DFT results

* Ir3Zn [P-6m2], neutral Zn vacancy, 36-atom cell, Ir-rich: SOGGA (remark: doubtful: it includes the strain energy of another functional's geometry) formation energy 1.89 eV
* Ca2RhZn3(10-10) surface [P63/mmc], 13.8 Å thick: r2SCAN surface energy 0.79 J/m²
* La3Pd2NiSn3(10-10) surface [P-62m], 13.1 Å thick: r2SCAN density of states within about 0.2 eV of the Fermi level 0.479 states/eV per atom
* Li2ZrCoCu2Al3 [Amm2]: SG4 theoretical band gap 0.00 eV
* SnO2(001) surface [Fd-3m], 4.5 Å thick: HSE06@PBE ionization potential 7.60 eV [expt.: SnO2 (P42/mnm): ionisation energy 8.6 eV]
* Ti2Pd2InSb [Fdd2], Cd substituting for In, 1 in 4: PBEsol substitution energy 1.09 eV
* MgTiAuAg(110) surface [F-43m], 6.8 Å thick: GAM (remark: doubtful: it includes the strain energy of another functional's geometry) surface energy 1.35 J/m²
* Sn3Ge2Si(100) surface [I-4m2], 6.5-Å-thick slab passivated with hydrogen: HSEsol ionization potential 4.97 eV
* IrPTe(001) surface [Pbca], 12.2 Å thick: PBEsol ionization potential 4.98 eV
* RhIn2, thin (10-10)-oriented layer, about 13 Å thick, with gallium in place of the outermost indium: PBEsol density of states within about 0.2 eV of the Fermi level 0.470 states/eV per atom
* Mo4NiCuAl10 [Pmmm], neutral Al monovacancy (next to 6 Al, 2 Cu and 4 Mo), 32 atoms per supercell: PBEsol density of states within about 0.4 eV of the Fermi level 0.623 states/eV per atom, spin polarisation near the Fermi level -11.14 %, net spin moment of the cell 1.477 μB, largest spin moment on one atom 0.351 μB
* AgCu2TiS4 [I-42m]: PBEsol density of states within about 0.4 eV of the Fermi level 0.628 states/eV per atom